With PET-MAD-S 1.6 (machine-learned potential), we obtain for Cd_{Al} in ordered In₀.₅Al₀.₅Sb [R3m, rhombohedral] (site fraction 1/7) a substitution energy of 0.32 eV.

Calculations on Sn_{Sb} in double perovskite Ca₂ScSbO₆ (site fraction 1/4) with r2SCAN (remark: doubtful) yield a substitution energy of 2.11 eV.

Calculations on Pb_{Ga} (site 1 of 4) in In₄Ga₄PSb₇ [Pm, monoclinic] (site fraction 1/8) with HSE06 (remark: doubtful: it includes the strain energy of another functional's geometry) yield a substitution energy of 1.26 eV.

Calculations on Te_{Bi} (site 1 of 2) in KNaMg₂Bi₂ [P4mm, tetragonal] (site fraction 1/8) with BLYP (remark: doubtful: it includes the strain energy of another functional's geometry) yield a substitution energy of -0.40 eV.

Calculations on Hg_{Zn} in MgCdZn₂S₄ [I4̄2m, tetragonal] (site fraction 1/8) with r2SCAN yield a substitution energy of 1.55 eV.

With r2SCAN+rVV10, we obtain for Cd_{Ag} in chalcopyrite silver aluminum selenide (site fraction 1/10) a substitution energy of 0.84 eV.

With PBEsol, we obtain for As_{Ge} (site 5 of 6) in Ge₆C [C2/m, monoclinic] (site fraction 1/24) a substitution energy of 0.20 eV.

With PBEsol, we obtain for Sn substituting for V in CuMnVO4 [Cmcm] (1 in 4) (remark: not the ground state) a substitution energy of 3.90 eV.